Computed values

| crystal | symmetry | theory | result |
|---|---|---|---|
| rock-salt MnO | Fm-3m | r2SCAN+U, by a search for non-collinear orders | net moment with spins free to turn 0.00 μB per formula unit |
| LiFe2Pd3Al6 | P-3m1 | DFT-r2SCAN | energy above competing phases 36 meV/atom; states at Fermi level 0.45 per eV per atom |
| monoclinic dibismuth tetroxide | C2/c | r2SCAN+rVV10 | shear modulus 52 GPa; Young's modulus 132 GPa |
| tetragonal Mn₅B₃ | I4/mcm | DFT-r2SCAN | largest atomic moment 2.22 μB; magnetisation 1.38 T; size of the spin polarisation at Fermi level 35 %; lead of parallel spins over the best other order 59 meV per magnetic atom |